First-principles data

formula	system	method	result
product complex for the gas-phase protonolysis reaction IrF6 + CH3CH2OH → Ir(CH3CH2O)F5 + HF	spin multiplicity 4	ωB97X-D3(BJ)	Ir-F distance (bond that the reaction breaks) 3.64 Å; Ir-F Mayer bond order (bond that the reaction breaks) 0.03; H-O distance (bond that the reaction breaks) 2.80 Å; H-O Mayer bond order (bond that the reaction breaks) 0.00; Ir-O distance (bond that the reaction forms) 1.85 Å; Ir-O Mayer bond order (bond that the reaction forms) 1.12
transition state for the gas-phase protolysis reaction IrHF5 + H2 → IrH2F4 + HF	doublet (S = 1/2) path, step 1 of 2	ωB97X-D3(BJ)	Ir-F distance (bond that the reaction breaks) 2.01 Å; Ir-F Mayer bond order (bond that the reaction breaks) 0.51; H-H distance (bond that the reaction breaks) 0.90 Å; H-H Mayer bond order (bond that the reaction breaks) 0.61; Ir-H distance (bond that the reaction forms) 3.10 Å; Ir-H Mayer bond order (bond that the reaction forms) 0.10